gaseous IrF2Cl⁺, quartet, cation of: chlorodifluoroiridium by ωB97X-D3(BJ) (remark: a ground state's spin is unsure) => ZPE 0.159 eV
W at the Σ13 (31-40)[0001] STGB in hcp Ru, on the Ru site under the strongest compression, 1 solute/0.83 nm² by r2SCAN meta-GGA (remark: this method missed its lab check) => ΔE_seg (bulk Ru substitutional reference, negative = exothermic segregation) -0.14 eV
amorphous InGaZnO4 (cooled at 270 K/ps), O atom (bonded to 2 In and 1 Ga at 1.82 to 2.18 Å) (the higher in coupling of 2 such), defect-free, quenched sample 3 by HSE06 on r2SCAN geometries (remark: such values missed their lab check; a learned potential made the glass) => C_Q (e²qQ/h) of ¹⁷O 5.57 MHz
Pd2Be (I4/mmm) by DFT (PBEsol) (remark: not checked against measurements) => product of bulk resistivity and electron mean free path for current along a, with constant mean free path 8.10 ×10⁻¹⁶ Ω m², resistivity–mean free path product for transport along c, constant-λ approximation 10.0 ×10⁻¹⁶ Ω m², ρλ averaged over directions at constant λ 8.65 ×10⁻¹⁶ Ω m²
an extra Li atom in amorphous CaMgSi2O6, charge +1, Fermi level at mid-gap, mean over cells' lowest sites by r2SCAN meta-GGA (remark: not checked against measurements; a learned potential made the glass) => incorporation energy with respect to bulk Li -2.08 eV, incorporation energy relative to an isolated Li atom -3.65 eV
bare monoclinic HfO2(-111), one impact of a neutral 5 eV O atom, incident along the normal, on a line that passes 0.80 Å from O 1.2 Å below the top and 1.59 Å from Hf 1.2 Å below the top, slab at 0 K, depths below the host's highest atom, negative above it by r2SCAN molecular dynamics (remark: one trajectory, not a mean) => distance from the projectile to the nearest atom at 46.1 fs 1.40 Å, distance from the projectile to the nearest atom at 70.5 fs 1.85 Å, distance from the projectile to the nearest atom at 94.2 fs 1.37 Å, distance from the projectile to the nearest atom at 133 fs 1.37 Å, distance from the projectile to the nearest atom at 201.3 fs 1.78 Å, distance from the projectile to the nearest atom at 237 fs 1.52 Å
gas-phase reaction Fe(dmp)2 → Fe(dmp) + dmp, dmp: 3-dimethylaminopropyl by r2SCAN-D4//PBE0-D3(BJ) (remark: not checked against measurements; a ground state's spin is unsure) => bond dissociation energy at 298 K (as an enthalpy) 297.0 kJ/mol
ScAl7N8 (Cm), yttrium-for-scandium substitution, atomically ordered alloy by r2SCAN with HSE06 band edges + a polaron self-interaction correction => E_ZPL (electron capture, initial charge +1) 4.54 eV, Franck–Condon shift for electron capture at charge +1 0.66 eV, mean phonon energy Eph for capture of an electron by the +1 charge state 71 meV, lower bound to the Huang-Rhys S factor for electron capture at a centre in charge state +1 9.3, classical CC-diagram barrier to nonradiative electron trapping by a defect of charge +1 5.67 eV, emission linewidth at 300 K for electron capture by the +1 charge state 0.55 eV
Mo (Im-3m), freestanding 1.78-nm-thick (110)-oriented thin film, 8 atomic layers thick, top surface covered by an ordered nitrogen overlayer at 7.1 atoms nm⁻² by RPBE on rescaled r2SCAN geometries => N(EF) per atom of the conductor 0.674 states/(eV atom)
the gas-phase ligand exchange WH2Cp2 + Al(CH3)3 → WH2(CH3)Cp + Al(CH3)2Cp by r2SCAN-D4//ωB97X-D3(BJ) (remark: not checked against measurements; the saddle lies below the separated products; part of the path wasn't followed, so the barrier may be higher) => enthalpy barrier at 298 K with respect to the free reactants on the singlet potential energy surface 135.3 kJ/mol
first intermediate in the aqueous cleavage of the Ge-Si bond of Ge(OH)3-SiH3 (a cluster model of SiGe) by F⁻, 3 further explicit waters, etchant at 1 mol/L, associative path; at this point: adduct by ωB97M-V/SMD//B3LYP-D4 => WBI(Ge–Si_leaving) 0.90, intrinsic atomic orbital (IAO) charge on the Ge center 1.35 e, intrinsic atomic orbital (IAO) charge of the departing silicon 0.39 e, Wiberg bond index (WBI) for the new Ge-F bond 0.38
gaseous MnCl3, name: manganese trichloride by ωB97M-V//ωB97X-D3(BJ) (remark: spin-contaminated) => ΔE_relax (cation, neutral geometry → rearranged cation geometry) -0.89 eV
Sc-doped ZnO (P63mc, 2.78% of Zn sites substituted, 1.2×10²¹ cm⁻³), neutral dopants arranged periodically, fixed undoped r2SCAN cell, without spin-orbit interaction by LAK on r2SCAN geometries (remark: the same calculation in HSE06 missed its lab check) => rigid-band blue shift of the absorption edge of the undoped host at the same electron density 1.319 eV, m*e,opt of the undoped host in the RBA at matched carrier density 0.469 mₑ, rigid-band unscreened plasma energy of the pristine host at equal electron density 1.86 eV
amorphous In-Ga-Zn oxide (In:Ga:Zn = 2:1:2), Zn atom (bonded to 4 O; 3.93 Å from the defect) at interstitial H (charge -1; as H on metal; nearest metals Zn at 1.5 Å, Zn at 1.9 Å, Zn at 2.3 Å, In at 2.7 Å and Zn at 3.3 Å) by r2SCAN meta-GGA (remark: such values missed their lab check; a learned potential made the glass; usually not the lowest form at this charge; includes a lasting rearrangement of the glass) => C_Q(⁶⁷Zn) -10.7 MHz, asymmetry parameter η of the electric field gradient tensor 0.64
monoclinic Ga2O3, chromium-for-gallium substitution, charge 0, spin 3/2, on the Ga site with 6 O at a mean 2.00 Å, about Cs symmetry, nucleus: Ga with 6 O at 1.94 to 2.08 Å, 3.08 Å from the atom with the most spin, mean of 2 alike by HSE06 hybrid DFT => e²qQ/h for ⁶⁹Ga 10.7 MHz, ηQ 0.22, Voronoi spin population of the atom 0.003 electrons, site-projected net spin of s character (PAW sphere) 0.002 electrons, p-orbital spin population in the atom's PAW sphere 0.001 electrons
amorphous In-Ga-Zn oxide (In:Ga:Zn = 5:1:3), Zn atom (neighbours O at 1.97, 2.04, 2.06 and 2.25 Å; H at 1.66 Å; nearest metal Zn at 2.98 Å; 1.66 Å from the defect) at interstitial H (charge -1; as H on metal; nearest metals Zn at 1.7 Å, Ga at 1.7 Å, Zn at 2.8 Å, Zn at 2.9 Å and Ga at 3.1 Å) by HSE06 on r2SCAN geometries (remark: such values missed their lab check; a learned potential made the glass; usually not the lowest form at this charge; includes a lasting rearrangement of the glass) => C_Q(⁶⁷Zn) -14.1 MHz, asymmetry parameter η of the electric field gradient tensor 0.71
W (Im-3m), step edge parallel to [1-11] between (110) terraces, unreconstructed, monatomic step, from vicinal (6 5 -1), terrace width 14.2 Å by r2SCAN+rVV10 on rescaled PBEsol geometries (remark: such dipoles came out smaller than the few measured ones) => step-edge dipole p_step per unit cell along the step (positive if the work function drops) 0.176 D
amorphous InGaO_x (In/Ga = 3/1), O atom (bonded to 3 In at 2.13 to 2.20 Å), quenched sample no. 4, free of defects by r2SCAN meta-GGA (remark: such values missed their lab check; a learned potential made the glass) => C_Q (e²qQ/h) of ¹⁷O -3.49 MHz, asymmetry parameter η of the electric field gradient tensor 0.73
gas-phase reaction PH2(SH) → PH + H2S by ωB97M-V//PBE0-D3(BJ) (remark: not checked against measurements) => 298 K reaction enthalpy 227.6 kJ/mol, free energy change ΔG for the reaction at 298 K, 1 bar 187 kJ/mol, free energy change ΔG for the reaction at 500 K, 1 bar 160 kJ/mol, free energy change ΔG for the reaction at 700 K, 1 bar 132 kJ/mol
C6H6(ads) on TiSi2(111) (C54 phase, Si termination) with a precoverage of 18.4 Si/nm², A = 1.36 nm² by rev-vdW-DF2 (remark: the surface itself rearranges; the layer rearranges into a lower form than its reference; an adsorbed state may be short-lived; the layer is metastable) => net QTAIM charge on the adsorbate -1.12 e, work-function difference between the surface with and without the adsorbate -0.40 eV, highest adsorbate normal-mode frequency (harmonic approximation) 3080 cm^-1
the gas-phase reaction Zr(NHtBu)(OMe)3 → Zr(NH2)(OMe)3 + Me2C=CH2 by PBE0-D3(BJ) (remark: not checked against measurements) => enthalpy of activation, ΔH‡, at T = 298 K for one step 279.8 kJ/mol, Δ‡S (one step, 298 K, 1 bar) 4 J/(mol K)
B_Al–Sc_Al complex at a (10-10)-oriented 180° domain wall in wurtzite-phase AlN, IDB*-type inversion domain wall (zigzag), defect in the 0 charge state at (0.333, 0.667, 0) and (-0.667, -0.333, 0) of the non-polar reference cell, areal defect density 1/93 Å⁻², flat-wall migration by r2SCAN+rVV10 (remark: not checked against measurements) => overall DW propagation barrier across the defect site (easier direction) 3.300 eV, overall energy barrier for the domain wall to pass the defect, harder direction 3.300 eV, total barrier to moving the same area of domain wall with no defect present 3.109 eV
AlH(acac) on Al/Ni-terminated NiAl(110), acac: acetylacetonate by rev-vdW-DF2 => d_Al–H of the adsorbed species 1.81 Å
Ge(111):H with one H per top Ge, removal of one surface atom as GeH(g), cell area 1.25 nm² by RPBE//r2SCAN+rVV10 (remark: not checked against measurements; an upper bound) => energy cost of removal at the easiest site found, with any ligands abstracted from the surface 4.20 eV
SrAg5 (P6/mmm), r2SCAN-optimized geometry by DFT (PBEsol) => product of bulk resistivity and electron mean free path for current along a, with constant mean free path 14.8 ×10⁻¹⁶ Ω m², resistivity–mean free path product for transport along c, constant-λ approximation 8.48 ×10⁻¹⁶ Ω m², constant-mean-free-path ρλ (harmonic mean over the three principal axes) 11.9 ×10⁻¹⁶ Ω m²
Os (P63/mmc), unsupported Ø 1.5 nm nanowire with [0001] axial orientation, made, 54-atom repeat unit, axial transport at 300 K by r2SCAN meta-GGA (remark: not checked against measurements; magnetic here, unlike the bulk, perhaps spuriously; functionals differ widely on its moments; the k-mesh may miscount a channel) => ballistic conductance Gb 17.2 G₀, area-normalized ballistic conductance 0.759 ×10¹⁵ S/m², (G_bal/A)/(G_bal/A)_bulk 0.528, relative conductivity σ/σ_bulk (constant-τ approximation, same τ for both) 0.229, relative contribution of the majority spin channel to the total ballistic conductance 53 %
Sb-doped m-ZrO2 (P21/c), 12.5 cat% Sb, with 3.12% compensating O vacancies, no applied stress, one SQS realization with cell contents Zr28Sb4O62 by DFT (PBEsol) => mean static k value at fixed strain 23.4, lowest principal static κ at fixed strain 19.3, intermediate principal value of the clamped static dielectric tensor 23.8, ε_max^S (static, largest principal value) 27.2
gaseous AlOBr, name: bromooxoaluminium by B2GP-PLYP-D3(BJ)//ωB97X-D3(BJ) (remark: not checked against measurements) => vertical ionization energy 10.13 eV, adiabatic ionisation potential (AIP) 9.86 eV, EA (vertical) 0.94 eV, adiabatic electron affinity EA_ad 1.69 eV, vertical detachment energy of the anion 2.49 eV
the aqueous cleavage of the Al-O bond of [Al(OH)3-OSi(OH)3]⁻ (a cluster model of a silicate of Al) by OH⁻, 3 further explicit waters, etchant at 1 mol/L, hydrolysis by ωB97M-V/SMD//B3LYP-D4 (remark: this method missed its lab check; continuum solvation is poor at so high a charge; the metal has fewer neighbors than in many solids, so may react far more easily than its film; the metal may hold too few waters; ωB97M-V's barriers on metals are below measured ones; forms with a further bridge, which can be much lower, were left out) => Gibbs free energy barrier at 25 °C (largest rise from the reactants or any preceding minimum) 39.0 kJ/mol, log10 of the Eyring rate constant per bond (s⁻¹) at 25 °C and 1 M etchant 6.0
IrAl (Pm-3m), freestanding 1.12-nm-thick (111)-oriented thin film, 13 atomic layers thick, Al-terminated top and bottom, current in the [1-21] direction at 300 K by PBEsol on rescaled r2SCAN geometries (remark: not checked against measurements) => ballistic conductance per unit width at E − EF = -0.2 eV 9.61 G₀/nm, ballistic conductance per unit width at E − EF = -0.1 eV 8.86 G₀/nm, ballistic conductance per unit width at E − EF = +0.1 eV 7.30 G₀/nm, ballistic conductance per unit width at E − EF = +0.2 eV 7.14 G₀/nm
neutral S atom interacting with a neutral Ca atom in vacuum, state: lowest found, energy reference: free atoms by scalar-relativistic PBE0 (remark: not checked against measurements) => pair interaction energy at an interatomic distance of 0.15 Å 11143.4 eV, pair interaction energy at an interatomic distance of 0.2 Å 6392.6 eV, pair interaction energy at an interatomic distance of 0.25 Å 4070.2 eV, pair interaction energy at an interatomic distance of 0.3 Å 2802.1 eV, pair interaction energy at an interatomic distance of 0.35 Å 1928.8 eV, pair interaction energy at an interatomic distance of 0.4 Å 1363.4 eV
aqueous cleavage of the Si-As bond of Si(OH)3-AsH2 (a cluster model of arsenic-doped silicon) by HF, extra explicit waters: 3, etchant: 1 M, mechanism: associative by ωB97M-V/SMD//B3LYP-D4 (remark: this method missed its lab check; the change with temperature is unreliable) => Gibbs free energy barrier at 80 °C (largest rise from the reactants or any preceding minimum) 69.0 kJ/mol, log10 of the Eyring rate constant per bond (s⁻¹) at 80 °C and 1 M etchant 2.7